## LiMgSeH [R-3m, #166]
PBEsol+D3(BJ) results
heat of formation: -0.8 eV/atom

## Ru3IrNiAl5 [P4mm, #99]
DFT (LDA) results
remark: doubtful: it includes the strain energy of another functional's geometry
heat of formation: -0.7 eV/atom